DFT results

KBiSSe (space group R3m), R3m atomic arrangement with 50% mixed pairs
functional: PET-OMAD-S+D3(BJ) (machine-learned potential)
shear modulus (Hill average): 24.29 GPa
Young's modulus (Hill average): 60.99 GPa
elastic constant C11: 77.68 GPa
elastic constant C12: 21.75 GPa
elastic constant C13: 28.63 GPa
elastic constant C33: 61.39 GPa